Ni2Zn3Ge (Fd-3m): calculated and measured properties

Lattice constant a: calculated: PBE 10.89 Å; r²SCAN 10.76 Å | lab: 10.881 Å (Ni2SiZn3 type, X-ray diffraction)
Density: calculated: revTPSS 8.38 g/cm³; r²SCAN+rVV10 8.34 g/cm³; r²SCAN 8.25 g/cm³ | lab: 7.96 g/cm³ (Ni2SiZn3 type, X-ray density, X-ray diffraction)